Calculated properties

Calculations on a film of MgAl2O4 (110) (Fd-3m) on Bi2Al4O9 (100) (Pbam) with r2SCAN+rVV10 with HSE06 band edges yield a valence band offset ΔE_v (positive if lower in the substrate) of -1.37 eV and a conduction band offset ΔE_c (positive if lower in the substrate) of 2.04 eV.

With r2SCAN+rVV10 with HSE06 band edges, we obtain for a film of CaF2 (110) (Fm-3m) on AlF3 (10-14) (R-3c) a valence band offset ΔE_v (positive if lower in the substrate) of 1.11 eV and a conduction band offset ΔE_c (positive if lower in the substrate) of -0.145 eV.

Calculations on C2/c SrSiO3(10-1) on R-3m NiBr2(0001) with r2SCAN+rVV10 with HSE06 band edges yield a valence band offset ΔE_v (positive if lower in the substrate) of -0.825 eV and a conduction band offset ΔE_c (positive if lower in the substrate) of 2.35 eV.

Calculations on Fm-3m BaTe(100) on Immm Rb2PtS2(001) with r2SCAN+rVV10 with HSE06 band edges yield a valence band offset ΔE_v (positive if lower in the substrate) of -1.19 eV and a conduction band offset ΔE_c (positive if lower in the substrate) of -1.55 eV.

With r2SCAN+rVV10 with HSE06 band edges, we obtain for a film of LaAlO3 (0001) (R-3c) on GaN (10-10) (P63mc), fit 2 a valence band offset ΔE_v (positive if lower in the substrate) of -1.83 eV and a conduction band offset ΔE_c (positive if lower in the substrate) of 0.215 eV.

Calculations on a film of SnS2 (0001) (P-3m1) on WS2 (0001) (P63/mmc) with r2SCAN+rVV10 with HSE06 band edges yield a valence band offset ΔE_v (positive if lower in the substrate) of -1.82 eV and a conduction band offset ΔE_c (positive if lower in the substrate) of -1.04 eV.

With r2SCAN+rVV10 with HSE06 band edges, we obtain for a film of Ar (111) (Fm-3m) on PbTi3O7 (001) (P21/m) a valence band offset ΔE_v (positive if lower in the substrate) of -4.04 eV and a conduction band offset ΔE_c (positive if lower in the substrate) of 3.08 eV.

With r2SCAN+rVV10 with HSE06 band edges, we obtain for a film of Ag2O (110) (Pn-3m) on ScVO4 (101) (I41/amd) a valence band offset ΔE_v (positive if lower in the substrate) of 1.74 eV and a conduction band offset ΔE_c (positive if lower in the substrate) of -1.37 eV.

Calculations on a film of InP (110) (F-43m) on PbZrO3 (100) (Pbam), fit 2 with r2SCAN+rVV10 with HSE06 band edges yield a valence band offset ΔE_v (positive if lower in the substrate) of 0.677 eV and a conduction band offset ΔE_c (positive if lower in the substrate) of -1.47 eV.

With r2SCAN+rVV10 with HSE06 band edges, we obtain for a film of KCl (110) (Fm-3m) on KPrO2 (10-14) (R-3m) (remark: 4f levels left out) a valence band offset ΔE_v (positive if lower in the substrate) of -1.71 eV and a conduction band offset ΔE_c (positive if lower in the substrate) of -0.143 eV.

With r2SCAN+rVV10 with HSE06 band edges, we obtain for a film of SrS (100) (Fm-3m) on RuP2 (101) (Pnnm) a valence band offset ΔE_v (positive if lower in the substrate) of -1.30 eV and a conduction band offset ΔE_c (positive if lower in the substrate) of 1.07 eV.

With r2SCAN+rVV10 with HSE06 band edges, we obtain for Fm-3m CaSe(100) on P4/nmm PbBrF(001) a valence band offset ΔE_v (positive if lower in the substrate) of 2.14 eV and a conduction band offset ΔE_c (positive if lower in the substrate) of 1.73 eV.

With r2SCAN+rVV10 with HSE06 band edges, we obtain for Fm-3m SrCl2(111) on F-43m InAs(110) a valence band offset ΔE_v (positive if lower in the substrate) of -3.25 eV and a conduction band offset ΔE_c (positive if lower in the substrate) of 3.11 eV.

Calculations on a film of CuInSe2 (110) (I-42d) on ZnSe (110) (F-43m) with r2SCAN+rVV10 with HSE06 band edges yield a valence band offset ΔE_v (positive if lower in the substrate) of 0.665 eV and a conduction band offset ΔE_c (positive if lower in the substrate) of -0.935 eV. In experiments on the interface of ZnSe with CuInSe2, the conduction band offset is 0.84 eV (ZnSe's edge is the higher, from XPS valence offset and band gaps). In experiments on the interface of ZnSe with CuInSe2 (chalcopyrite), the valence band offset is 0.7 eV (in size, XPS).

Calculations on a film of GaP (110) (F-43m) on AlP (110) (F-43m) with r2SCAN+rVV10 with HSE06 band edges yield a valence band offset ΔE_v (positive if lower in the substrate) of 0.676 eV and a conduction band offset ΔE_c (positive if lower in the substrate) of 0.623 eV. Experimentally, the interface of AlP with GaP (zincblende) has a valence band offset of 0.55 eV (GaP's edge is the higher).

Calculations on a film of Ar (100) (Fm-3m) on AlGaAs2 (001) (P-4m2) [zincblende (100)] with r2SCAN+rVV10 with HSE06 band edges yield a valence band offset ΔE_v (positive if lower in the substrate) of -5.85 eV and a conduction band offset ΔE_c (positive if lower in the substrate) of 2.81 eV.

Calculations on a film of RbNdS2 (10-11) (R-3m) on Si (110) (Fd-3m) with r2SCAN+rVV10 with HSE06 band edges (remark: 4f levels left out) yield a valence band offset ΔE_v (positive if lower in the substrate) of -1.88 eV and a conduction band offset ΔE_c (positive if lower in the substrate) of 0.0755 eV.

Calculations on a film of MgF2 (110) (P42/mnm) on GaS (0001) (P63/mmc), fit 2 with r2SCAN+rVV10 with HSE06 band edges yield a valence band offset ΔE_v (positive if lower in the substrate) of -5.36 eV and a conduction band offset ΔE_c (positive if lower in the substrate) of 1.99 eV.

Calculations on a film of KF (100) (Fm-3m) on Bi2SiO5 (100) (Cmc21) with r2SCAN+rVV10 with HSE06 band edges yield a valence band offset ΔE_v (positive if lower in the substrate) of -2.49 eV and a conduction band offset ΔE_c (positive if lower in the substrate) of 2.17 eV.

Calculations on a film of LiI (100) (Fm-3m) on InP (100) (F-43m) with r2SCAN+rVV10 with HSE06 band edges yield a valence band offset ΔE_v (positive if lower in the substrate) of -1.06 eV and a conduction band offset ΔE_c (positive if lower in the substrate) of 2.52 eV.

With r2SCAN+rVV10 with HSE06 band edges, we obtain for a film of GaAs (110) (F-43m) on CaMg2As2 (10-11) (P-3m1) a valence band offset ΔE_v (positive if lower in the substrate) of -0.0617 eV and a conduction band offset ΔE_c (positive if lower in the substrate) of -0.598 eV.

With r2SCAN+rVV10 with HSE06 band edges, we obtain for a film of MgO (100) (Fm-3m) on MgBe2N2 (0001) (P-3m1), fit 2 a valence band offset ΔE_v (positive if lower in the substrate) of -2.49 eV and a conduction band offset ΔE_c (positive if lower in the substrate) of -1.22 eV.

Calculations on a film of SrS (100) (Fm-3m) on RbH (100) (Fm-3m) with r2SCAN+rVV10 with HSE06 band edges yield a valence band offset ΔE_v (positive if lower in the substrate) of 0.752 eV and a conduction band offset ΔE_c (positive if lower in the substrate) of 0.267 eV.

Calculations on a film of CdCl2 (0001) (R-3m) on MoS2 (0001) (P63/mmc) with r2SCAN+rVV10 with HSE06 band edges yield a valence band offset ΔE_v (positive if lower in the substrate) of -3.12 eV and a conduction band offset ΔE_c (positive if lower in the substrate) of 0.295 eV.

Calculations on a film of SrF2 (110) (Fm-3m) on InP (110) (F-43m) with r2SCAN+rVV10 with HSE06 band edges yield a valence band offset ΔE_v (positive if lower in the substrate) of -5.02 eV and a conduction band offset ΔE_c (positive if lower in the substrate) of 2.67 eV. As measured, the interface of SrF2 with InP has a valence band offset of 6.4 eV (in size, (001) face, photoemission) and a conduction band offset of 3.46 eV (in size, (001) face, photoemission).

With r2SCAN+rVV10 with HSE06 band edges, we obtain for a film of SrCO3 (001) (Pnma) on NiPS3 (001) (C2/m) a valence band offset ΔE_v (positive if lower in the substrate) of 0.801 eV and a conduction band offset ΔE_c (positive if lower in the substrate) of 4.21 eV.

Calculations on a film of LiZnP (110) (F-43m) on Cu3NbSe4 (110) (P-43m) with r2SCAN+rVV10 with HSE06 band edges yield a valence band offset ΔE_v (positive if lower in the substrate) of 0.676 eV and a conduction band offset ΔE_c (positive if lower in the substrate) of 0.379 eV.

Calculations on a film of RbCaF3 (100) (Pm-3m) on B2O3 (10-11) (P3121), fit 2 with r2SCAN+rVV10 with HSE06 band edges yield a valence band offset ΔE_v (positive if lower in the substrate) of -0.826 eV and a conduction band offset ΔE_c (positive if lower in the substrate) of -0.623 eV.

Calculations on a film of BaO (100) (Fm-3m) on La4Ti3O12 (0001) (R-3), fit 2 with r2SCAN+rVV10 with HSE06 band edges yield a valence band offset ΔE_v (positive if lower in the substrate) of 1.01 eV and a conduction band offset ΔE_c (positive if lower in the substrate) of -0.260 eV.

With r2SCAN+rVV10 with HSE06 band edges, we obtain for a film of TiO2 (100) (P42/mnm) on CrSBr (001) (Pmmn), fit 2 a valence band offset ΔE_v (positive if lower in the substrate) of -1.29 eV and a conduction band offset ΔE_c (positive if lower in the substrate) of 0.349 eV.

Calculations on a film of TlCl (110) (Pm-3m) on Bi2Al4O9 (001) (Pbam) with r2SCAN+rVV10 with HSE06 band edges yield a valence band offset ΔE_v (positive if lower in the substrate) of 0.729 eV and a conduction band offset ΔE_c (positive if lower in the substrate) of -0.865 eV.

Calculations on a film of ZnSe (110) (F-43m) on Ba3As14 (010) (P21/c) with r2SCAN+rVV10 with HSE06 band edges yield a valence band offset ΔE_v (positive if lower in the substrate) of -0.811 eV and a conduction band offset ΔE_c (positive if lower in the substrate) of -0.228 eV.